Formula, Space group, Case, Method, Remark, Result
sinoite (N₂OSi₂), -, -, PBE+D3(BJ), doubtful, hole effective mass mh* harmonically averaged over directions 3.148 m0
AgCu3OS, R3m, -, DFT (r2SCAN), -, hole effective mass mh* harmonically averaged over directions 2.957 m0
InSe, -, "nanosheet, -1.5% biaxial strain in its plane", DFT (PBE), -, hole effective mass mh* harmonically averaged over directions 4.994 m0; total energy per atom referenced to zero strain 3.291 meV/atom; mean normal membrane stress (tension positive) -1.002 N/m
rhombohedral Al₄C₃, R-3m, +3% biaxial strain in the (0001) plane, DFT-LDA, -, hole effective mass mh* harmonically averaged over directions 0.782 m0; total energy per atom referenced to zero strain 26.11 meV/atom; average in-plane stress (tensile positive) 11.86 GPa
ordered Sn₀.₂₅Si₀.₇₅O₂, Fmm2, at 3 GPa, DFT-LDA, doubtful, hole effective mass mh* harmonically averaged over directions 1.984 m0
Sn3SiO8, R-3, +2% uniaxial strain along [11-20], DFT (r2SCAN), doubtful, hole effective mass mh* harmonically averaged over directions 1.962 m0
AlGa₅N₆, R3, -1% uniaxial strain along [0001], DFT (r2SCAN), -, hole effective mass mh* harmonically averaged over directions 0.502 m0; total energy per atom referenced to zero strain 1.310 meV/atom; uniaxial normal stress (compression negative) -3.583 GPa
ordered Zr₀.₅Ti₀.₅O₂, I-4m2, "+2% biaxial strain in the (001) plane, other dimensions held", DFT (PBE), -, hole effective mass mh* harmonically averaged over directions 2.892 m0; total energy per atom referenced to zero strain 13.08 meV/atom; average in-plane stress (tensile positive) 7.533 GPa
CsI₆PtRb, F-43m, "-2.4% biaxial strain in the (111) plane, other dimensions held", AM05, doubtful: the gap is so narrow that the bands may be inverted, hole effective mass mh* harmonically averaged over directions 0.797 m0
Al4Se3S, P3m1, -, PBE+D3(BJ), -, hole effective mass mh* harmonically averaged over directions 0.463 m0; VRH shear modulus G 19.07 GPa; polycrystalline Young's modulus (Hill) 47.57 GPa; elastic modulus C11 97.50 GPa; elastic modulus C12 26.31 GPa
Cd6S5Se, P3m1, -, DFT (PBEsol), -, hole effective mass mh* harmonically averaged over directions 0.348 m0; VRH shear modulus G 16.87 GPa; polycrystalline Young's modulus (Hill) 46.23 GPa; elastic modulus C11 83.27 GPa; elastic modulus C12 50.64 GPa
O₂Si, P6₂22, -, DFT (PBEsol), doubtful, hole effective mass mh* harmonically averaged over directions 2.970 m0